Simulation summary

RbAcSe2 in P63/mmc, on the lattice of RbAcTe2 by r2SCAN → lowest zone-center optical phonon frequency (negative if imaginary) 12.62 1/cm, mean electronic dielectric constant ε∞ 4.114, orientationally averaged refractive index in the long-wavelength limit 2.028, optical anisotropy Δn (ne − no) -0.241
Ag4Hg in Immm by LDA → lowest zone-center optical phonon frequency (negative if imaginary) 56.87 1/cm
Sc2SnSe4 in Fd-3m by PET-MAD-S 1.6 (machine-learned potential) → lowest zone-center optical phonon frequency (negative if imaginary) 57.68 1/cm
Ge8PbSi3 in P3m1 by r2SCAN → lowest zone-center optical phonon frequency (negative if imaginary) 33.70 1/cm
OTi6 in P-31m, uniaxial strain ∥ [0001]: +3.6% by PBEsol → lowest zone-center optical phonon frequency (negative if imaginary) 136.3 1/cm
CdRu2Sc3 in P4/mmm by PET-OMAD-S (machine-learned potential) → lowest zone-center optical phonon frequency (negative if imaginary) 81.19 1/cm
CaCo2Si2 in I4/mmm by r2SCAN → lowest zone-center optical phonon frequency (negative if imaginary) 217.6 1/cm
chalcopyrite AgAlSe2, uniaxial strain ∥ [001]: +1% by HSE06 → lowest zone-center optical phonon frequency (negative if imaginary) 33.94 1/cm
Ag2Ga2SeTe3 in C2 by PBEsol → lowest zone-center optical phonon frequency (negative if imaginary) 29.05 1/cm
rhombohedral BaBiO3 in R-3, +0.75% biaxial strain in the (11-20) plane by PET-MAD-S 1.6 (machine-learned potential) (remark: doubtful: the cells may differ in a second way, such as a distortion that only some of them made, so their differences needn't come from the stated change) → lowest zone-center optical phonon frequency (negative if imaginary) 56.96 1/cm
CsI3Tl2 in P-3m1 by r2SCAN → lowest zone-center optical phonon frequency (negative if imaginary) 27.60 1/cm
KTlS3 in Cmc21, +3.38% shear strain between [001] and [010] by PBEsol → lowest zone-center optical phonon frequency (negative if imaginary) 19.85 1/cm
V4MoAl in P4/mmm, at 6 GPa by PBEsol → lowest zone-center optical phonon frequency (negative if imaginary) 106.3 1/cm
Cr3Si-type PtTi3, at a pressure of 3 GPa by MEAM (force field) → lowest zone-center optical phonon frequency (negative if imaginary) 108.5 1/cm
As4Ga4HgSe in R3m by PET-MAD-S 1.6 (machine-learned potential) → lowest zone-center optical phonon frequency (negative if imaginary) 24.56 1/cm, average κL at room temperature 5.466 W/m·K, κph(300 K) perpendicular to the c axis 7.119 W/m·K, lattice thermal conductivity parallel to c (300 K) 2.161 W/m·K, orientation-averaged phonon thermal conductivity at room temperature for isotopically pure material 5.550 W/m·K
Rb3NbSeTe3 in R3m, -2.4% biaxial strain in the (0001) plane by PBEsol → lowest zone-center optical phonon frequency (negative if imaginary) 38.65 1/cm